First-principles data

orthorhombic Ge2ScSb3Se4Te4 (C222, orthorhombic) by PBE (remark: doubtful: the cell and its end members may not have kept one structure) -> ΔE_mix vs. I-4m2 GeSc2Se2Te2 and I-4m2 GeSb2Se2Te2 16.90 meV/atom